DFT results

Formula & Symmetry & Case & Theory & Result \\
\hline
ordered HgS$_{0.25}$Se$_{0.5}$Te$_{0.25}$ & Pmm2, No. 25 & - & HSE & calculated gap between filled and empty levels 0.000 eV \\
ordered Hf$_{0.25}$Zr$_{0.75}$Sb$_{0.5}$As$_{0.5}$ & P3m1, No. 156 & Bi$_{\mathrm{As}}$ (next to 6 Zr), 1 out of 8 & HSE & density of states within about 0.4 eV of the Fermi level 0.265 states/eV per atom \\